Relaxed structures from a DFT study of the aqueous equilibrium [Sr(H2O)9]²⁺ + Br⁻ ⇌ [SrBr(H2O)7]⁺ + 2 H2O

They can include metastable forms and fragments. Learned potentials proposed many of the starting structures.

A dissolved species (1 Br, 12 H, 6 O and 1 Sr atoms, charge +1, singlet), relaxed in B3LYP-D4 in a continuum of water:
20
pbc="F F F"
Sr 0.19 -0.114 -0.312
Br 1.856 -1.061 -2.66
O -0.084 -2.633 0.322
O -2.15 -0.876 -1.114
O -1.221 0.424 1.781
O -0.924 1.823 -1.62
O 1.993 -0.554 1.494
O 1.559 2.057 0.062
H 2.784 -0.012 1.636
H -2.164 0.645 1.745
H -1.63 1.693 -2.272
H 0.656 -3.251 0.22
H -2.747 -0.401 -1.713
H 1.543 2.809 -0.55
H -0.886 0.866 2.577
H -2.436 -1.802 -1.147
H -0.524 -2.906 1.143
H 2.429 2.093 0.487
H 2.229 -1.439 1.813
H -0.475 2.639 -1.891

A dissolved species with 12 outer waters (1 Br, 36 H, 18 O and 1 Sr atoms, charge +1, singlet), relaxed in B3LYP-D4 in a continuum of water:
56
pbc="F F F"
Sr 0.915 -0.154 -1.085
Br 2.966 -2.056 -2.531
O 0.124 -2.259 0.343
O -0.817 -1.241 -2.656
O -0.741 0.927 0.584
O -0.147 1.66 -2.61
O 2.416 -0.406 1.083
O 2.544 1.857 -1.159
H 3.056 0.331 1.212
H -1.69 0.678 0.435
H -1.121 1.568 -2.685
H 0.421 -3.101 -0.081
H -1.607 -0.674 -2.789
H 2.093 2.711 -1.337
H -0.516 0.669 1.505
H -1.155 -2.161 -2.552
H 0.51 -2.262 1.232
H 3.062 2.002 -0.336
H 2.943 -1.241 1.065
H 0.039 2.585 -2.343
O 0.898 -4.337 -1.252
H 1.583 -3.831 -1.743
H 1.328 -5.159 -0.968
O -1.714 -3.824 -2.182
H -2.156 -3.53 -1.357
H -0.838 -4.149 -1.883
O 0.829 4.008 -1.521
H 0.451 4.01 -0.6
H 0.913 4.932 -1.796
O 3.737 1.998 1.329
H 4.629 2.24 1.618
H 3.105 2.425 1.96
O 1.667 2.888 2.874
H 1.782 3.326 3.731
H 1.26 2.009 3.069
O -3.246 0.127 -0.046
H -4.017 0.405 0.502
H -3.147 -0.849 0.069
O -2.768 0.755 -2.637
H -3.082 0.58 -1.713
H -3.559 0.902 -3.176
O 0.586 0.361 2.937
H 0.427 -0.21 3.703
H 1.282 -0.085 2.391
O 3.825 -2.721 0.646
H 3.36 -3.525 0.925
H 3.666 -2.666 -0.321
O -2.599 -2.538 0.183
H -1.635 -2.432 0.376
H -2.962 -3.039 0.929
O -0.226 3.639 0.923
H 0.456 3.538 1.622
H -0.511 2.709 0.757
O -5.396 1.005 1.442
H -5.154 1.284 2.34
H -6.072 0.321 1.575

A dissolved species with 12 outer waters (1 Br, 38 H, 19 O and 1 Sr atoms, charge +1, singlet), relaxed in B3LYP-D4 in a continuum of water:
59
pbc="F F F"
Sr 0.853 0.47 0.139
Br 4.223 -0.148 -0.124
O 1.508 -2.146 0.314
O -1.359 -0.97 0.235
O -0.688 1.305 2.204
O -0.778 2.011 -1.227
O 2.214 0.078 2.486
O 1.743 2.79 0.761
H 3.093 -0.071 2.087
H -1.022 0.517 2.683
H -1.356 1.509 -1.86
H 2.468 -2.1 0.149
H -2.227 -0.562 0.004
H 1.793 3.65 0.277
H -0.109 1.785 2.836
H -1.284 -1.807 -0.28
H 1.419 -2.403 1.262
H 1.717 2.999 1.714
H 1.933 -0.797 2.842
H -1.413 2.433 -0.606
O 1.122 -0.128 -2.354
H 0.364 -0.599 -2.769
H 1.913 -0.637 -2.643
O -1.417 -1.302 2.918
H -2.239 -1.658 3.286
H -1.517 -1.323 1.932
O 3.446 -1.509 -3.018
H 3.323 -2.467 -2.929
H 3.856 -1.232 -2.169
O -0.999 -1.648 -3.301
H -0.937 -2.109 -4.15
H -0.885 -2.335 -2.597
O -3.699 0.385 -0.304
H -4.55 0.103 0.062
H -3.471 1.237 0.14
O 1.433 2.452 3.555
H 1.876 1.586 3.394
H 1.637 2.708 4.467
O 1.902 5.071 -0.744
H 1.394 4.722 -1.521
H 1.365 5.8 -0.399
O -2.502 0.619 -2.812
H -2.05 -0.233 -3.005
H -3.079 0.439 -2.04
O 0.565 3.83 -2.76
H 0.038 3.18 -2.23
H -0.09 4.355 -3.243
O -0.579 -3.204 -1.143
H 0.28 -3.016 -0.704
H -0.817 -4.138 -0.933
O -1.32 -5.802 -0.605
H -0.655 -6.444 -0.899
H -1.422 -5.977 0.345
O 1.079 -2.367 3.028
H 1.245 -3.069 3.673
H 0.13 -2.103 3.126
O -2.578 2.62 0.795
H -1.943 2.233 1.452
H -2.951 3.416 1.199
